Calculated properties

r2SCAN predicts that an In atom (bonded to 6 O at 2.09 to 2.52 Å) in underdense amorphous InGaZnO4 of density 5.53 g/cm³ (no defects, quench #6) (remark: such values missed their lab check, which had only other elements; a learned potential made the glass) has a quadrupole coupling constant C_Q of ¹¹⁵In of 226 MHz and a quadrupolar asymmetry of 0.50.

r2SCAN predicts that an In atom (bonded to 6 O; 3.55 Å from the defect) at an O vacancy holding one H (charge -1; as H on metal; the missing O was bonded to 3 In; nearest metals In at 1.8 Å, In at 1.9 Å, In at 2.2 Å, In at 3.5 Å and In at 3.5 Å) in In2O3 (amorphous) (remark: such values missed their lab check, which had only other elements; a learned potential made the glass; it may ionize in a larger cell; metals trap two of the electrons, and in HSE06 such forms are almost never as stable as charge +1) has a quadrupole coupling constant C_Q of ¹¹⁵In of 201 MHz and a quadrupolar asymmetry of 0.49.

HSE06 on r2SCAN geometries gives an In atom (bonded to 7 O; 2.99 Å from the defect) at an O vacancy holding two H (charge +2; as one H on metal and a hydroxyl; the missing O was bonded to 3 In and 1 Zn; nearest metals Zn at 1.8 Å, In at 2.1 Å, In at 2.4 Å, In at 2.4 Å and Ga at 3.8 Å) in a-In–Ga–Zn–O with cation ratio In:Ga:Zn = 2:1:1 (remark: such values missed their lab check, which had only other elements; a learned potential made the glass; the sign means little, as η is near 1) a quadrupole coupling constant C_Q of ¹¹⁵In of 163 MHz.

HSE06 on r2SCAN geometries gives an In atom (bonded to 5 O; to 6 O without the defect; 2.21 Å from the defect) at an O vacancy (charge +2; the missing O was bonded to 2 In and 1 Ga; nearest metals In at 2.0 Å, In at 2.2 Å, Ga at 2.3 Å, In at 3.6 Å and Zn at 3.8 Å) in a-In–Ga–Zn–O with cation ratio In:Ga:Zn = 10:1:1 (remark: such values missed their lab check, which had only other elements; a learned potential made the glass; includes a lasting rearrangement of the glass) a quadrupole coupling constant C_Q of ¹¹⁵In of 246 MHz.

LAK on r2SCAN geometries predicts that an In atom (bonded to 6 O at 2.09 to 2.39 Å) (the higher in coupling of 2 such) in amorphous oxide of In and Ga in the atomic ratio 3:1 (no defects, quench #2) (remark: such values missed their lab check, which had only other elements; a learned potential made the glass) has a quadrupole coupling constant C_Q of ¹¹⁵In of 163 MHz.

HSE06 on r2SCAN geometries gives an In atom (bonded to 6 O; 3.53 Å from the defect) at an O vacancy (charge 0; the missing O was bonded to 1 In and 2 Ga; nearest metals Ga at 1.4 Å, In at 1.9 Å, Ga at 2.0 Å, In at 3.5 Å and In at 3.6 Å) in amorphous In-Ga-Zn oxide (In:Ga:Zn = 4:1:1) (remark: such values missed their lab check, which had only other elements; a learned potential made the glass) a quadrupole coupling constant C_Q of ¹¹⁵In of -99 MHz.

r2SCAN with semicore states gives an In atom (bonded to 6 O at 2.06 to 2.36 Å) in amorphous oxide of In and Ga in the atomic ratio 1:1 (no defects, quench #1) (remark: such values missed their lab check, which had only other elements; a learned potential made the glass) a quadrupole coupling constant C_Q of ¹¹⁵In of -258 MHz.

HSE06 on r2SCAN geometries gives an In atom (bonded to 6 O at 2.07 to 2.25 Å) in a-In–Ga–Zn–O with cation ratio In:Ga:Zn = 2:2:1 (no defects, quench #7) (remark: such values missed their lab check, which had only other elements; a learned potential made the glass) a quadrupole coupling constant C_Q of ¹¹⁵In of -151 MHz.

LAK on r2SCAN geometries predicts that an In atom (bonded to 6 O; 2.55 Å from the defect) at an O vacancy holding two H (charge +2; as one H on metal and a hydroxyl; the missing O was bonded to 3 In; nearest metals In at 1.8 Å, In at 2.5 Å, In at 2.7 Å, Zn at 3.3 Å and In at 3.5 Å) in a-In–Ga–Zn–O with cation ratio In:Ga:Zn = 3:1:1 (remark: such values missed their lab check, which had only other elements; a learned potential made the glass) has a quadrupole coupling constant C_Q of ¹¹⁵In of 97 MHz.

r2SCAN gives an In atom (bonded to 6 O; 3.49 Å from the defect) at an O vacancy holding one H (charge -1; as H on metal; the missing O was bonded to 4 Zn; nearest metals Zn at 1.8 Å, Zn at 1.9 Å, Zn at 2.4 Å, Zn at 2.6 Å and Zn at 3.2 Å) in amorphous oxide of In and Zn in the atomic ratio 1:5 (remark: such values missed their lab check, which had only other elements; a learned potential made the glass; it may ionize in a larger cell; metals trap two of the electrons, and in HSE06 such forms are almost never as stable as charge +1) a quadrupole coupling constant C_Q of ¹¹⁵In of -227 MHz and a quadrupolar asymmetry of 0.21.

LAK on r2SCAN geometries predicts that an In atom (bonded to 6 O; 3.44 Å from the defect) at an O vacancy (charge 0; the missing O was bonded to 1 In and 2 Ga; nearest metals Ga at 1.6 Å, Ga at 1.6 Å, In at 2.7 Å, Ga at 3.2 Å and Zn at 3.3 Å) in a-In–Ga–Zn–O with cation ratio In:Ga:Zn = 2:1:2 (remark: such values missed their lab check, which had only other elements; a learned potential made the glass) has a quadrupole coupling constant C_Q of ¹¹⁵In of -190 MHz.